{"formula": "second transition state in the aqueous cleavage of the Ge-O bond of Ge(OH)3-OSiH3 (a cluster model of SiGe's oxide) by acid hydrolysis with H3O⁺", "case": "no further explicit waters, etchant at 1 mol/L, associative path; at this point: Ge-O breaks", "xc": "ωB97M-V/SMD//B3LYP-D4", "remark": "the vibrations don't confirm a saddle", "IAO partial charge of the central Ge [e]": 1.84, "IAO partial charge of the leaving oxygen atom [e]": -0.88}